DFT results

With r2SCAN molecular dynamics, we obtain for the recoil ejection of HfF5 from the surface of rearranged form of fluorinated monoclinic HfO2(-111), with F, then modified (O replaced by 2 F: 1.5 per nm²) (kick along the outward surface normal applied to HfF₅ as a unit, bridging ligands included, 2 Hf-O, 1 Hf-F and 5 F-Hf surface bonds, Hf 3.77 Å beneath the topmost atom, 1.31 nm² supercell, T = 0 K) (remark: not checked against measurements; may be off, as the trajectory didn't conserve energy well) an estimated outward kinetic energy of the ejected HfF₄ after a recoil of 13.84 eV of 1.09 eV.